DFT results

[r2SCAN+rVV10] (001) Mo4Nb3 surface (No. 12), 21.3 Å film (remark: doubtful: it includes the strain energy of another functional's geometry): surface formation energy = 3.4 J m⁻²
[DFT (r2SCAN)] ZrTi4N5 (I4/m), (001) surface, 8.6 Å film (remark: doubtful: it includes the strain energy of another functional's geometry): surface formation energy = 1.4 J m⁻²
[DFT (PBEsol)] HfZrO4 (HZO) (No. 11), (010) surface, 5.4 Å film (remark: doubtful: it includes the strain energy of another functional's geometry): surface formation energy = 1.7 J m⁻²
[RPBE] GeSiO4 (P21), (001) surface, 14.0 Å film (remark: doubtful: it includes the strain energy of another functional's geometry): surface formation energy = 1.3 J m⁻²
[DFT (PBEsol)] ZrSi2 (Cmcm), (001) surface, 3.7 Å film: surface formation energy = 1.8 J m⁻²
[DFT (PBEsol)] carobbiite (potassium fluoride), (110) surface, 15.0 Å film: surface formation energy = 0.4 J m⁻²
[DFT (r2SCAN)] NiCuSb2 (P-3m1), (11-20) surface, 4.0 Å film: surface formation energy = 0.7 J m⁻²
[MACE-MPA-0 (machine-learned potential)] (11-20) L11 CuPt surface, 5.4 Å film: surface formation energy = 1.8 J m⁻²
[DFT (LDA)] (100) AsCaFe2P surface (No. 107), 7.8 Å film (remark: doubtful: it includes the strain energy of another functional's geometry): surface formation energy = 2.0 J m⁻²
[DFT (PBEsol)] PtNiGe2 (Pmn21), (100) surface, 5.4 Å film: surface formation energy = 1.5 J m⁻²
[DFT (r2SCAN)] (110) CsHgSe3Y surface (No. 63), 4.1 Å film: surface formation energy = 0.4 J m⁻²
[DFT (r2SCAN)] (11-20) NiAs-type chromium monotelluride surface, 6.1 Å film (remark: doubtful: it includes the strain energy of another functional's geometry): surface formation energy = 0.5 J m⁻²
[DFT (LDA)] (010) Al2InO6Sc surface (No. 14), 7.7 Å film (remark: doubtful: it includes the strain energy of another functional's geometry): surface formation energy = 1.4 J m⁻²
[DFT (LDA)] rutile VO2 (P42/mnm), (100) surface, 6.8 Å film: surface formation energy = 1.1 J m⁻²
[DFT (PBE)] (110) B2 rhodium aluminide surface, 12.7 Å film: surface formation energy = 1.7 J m⁻²
[DFT (PBE)] (001) F2HNa3 surface (No. 12), 12.7 Å film: surface formation energy = 0.4 J m⁻²
[DFT (PBE)] (11-20) ClHPb surface (No. 194), 5.9 Å film (remark: doubtful: it includes the strain energy of another functional's geometry): surface formation energy = 0.1 J m⁻²
[DFT (LDA)] (11-20) AlGaInN3 surface (No. 156), 8.2 Å film (remark: doubtful: it includes the strain energy of another functional's geometry): surface formation energy = 1.7 J m⁻²
[PET-MAD-S 1.6+D3(BJ) (machine-learned potential)] (100) theta-aluminum oxide surface (No. 12), 17.3 Å film: surface formation energy = 1.0 J m⁻² [measured: Al2O3 (phase not stated): mean surface energy 0.9 J/m²]
[DFT (r2SCAN)] (110) Mg2PdZn surface (No. 225), 9.1 Å film (remark: doubtful: it includes the strain energy of another functional's geometry): surface formation energy = 1.0 J m⁻²
[DFT (PBEsol)] ilmenite CdTiO3 (R-3), (10-11) surface, 4.3 Å film: surface formation energy = 1.0 J m⁻²
[DFT (r2SCAN)] TiWGe2Si2 (F222), (110) surface, 6.2 Å film (remark: doubtful: it includes the strain energy of another functional's geometry): surface formation energy = 2.0 J m⁻²
[DFT (PBEsol)] (111) β-cobalt surface, 16.0 Å film: surface formation energy = 2.5 J m⁻² [measured: Co (Fm-3m): mean surface energy 1.95 J/m² (solid at melting point)]
[DFT (PBE)] VSe (vanadium monoselenide) (No. 194), (10-10) surface, 15.8 Å film (remark: doubtful: it includes the strain energy of another functional's geometry): surface formation energy = 0.7 J m⁻²
[DFT (PBE)] (100) AlAs4Ga4Sb surface (No. 44), 8.3 Å film: surface formation energy = 0.5 J m⁻²
[DFT (PBE)] (010) marcasite iron ditelluride surface (No. 58), 6.3 Å film (remark: doubtful): surface formation energy = 0.8 J m⁻²
[PET-MAD-S 1.6 (machine-learned potential)] GaAl2AsSb2 (Imm2), (010) surface, 6.4 Å film: surface formation energy = 0.7 J m⁻²
[RPBE] (110) cubic scandium mononitride surface, 11.2 Å film (remark: doubtful: it includes the strain energy of another functional's geometry): surface formation energy = 2.5 J m⁻²
[EAM (force field)] Co2PtNi2 (R3m), (11-20) surface, 7.7 Å film: surface formation energy = 2.3 J m⁻²
[DFT (PBE)] (110) NaCl-type lithium iodide surface, 17.0 Å film: surface formation energy = 0.2 J m⁻²
[DFT (r2SCAN)] BaBiO2Cl (Cmcm), (100) surface, 5.8 Å film: surface formation energy = 0.7 J m⁻²
[PET-OMat-S (machine-learned potential)] (001) Ni2Pd surface (No. 15), 10.5 Å film: surface formation energy = 1.6 J m⁻²